Simulation summary

Task: estimate the transition-state theory on rev-vdW-DF2//r2SCAN+rVV10 result for the reaction [C4H12NSi]* + Ru(chd)(CO)3 → [C4H12NSi]Ru(chd)(CO)2* + CO (Ru(chd)(CO)3 = tricarbonyl(1,3-cyclohexadiene)ruthenium) at a full inhibitor layer of bis(dimethylamino)dimethylsilane (bound by SiMe2(NMe2)2 + H* → SiC4H12N* + C2H7N; 0.7 per nm²) on SiOCH model surface of methylated a-SiO2 (2.8 Si-CH3/nm², 1.4 OH/nm²) (1.45 nm² cell, gas at 10 Pa) (remark: not checked against measurements; an unconfirmed saddle; one patch of a glass that a learned potential made; the slab may have a lower form; with estimated vibrations).
Answer: log10 of the net rate per site in s⁻¹ at 150 °C, ignoring competing reactions -17.8, log10 of the net rate per site in s⁻¹ at 250 °C, ignoring competing reactions -14.7 and log10 of the net rate per site in s⁻¹ at 350 °C, ignoring competing reactions -12.5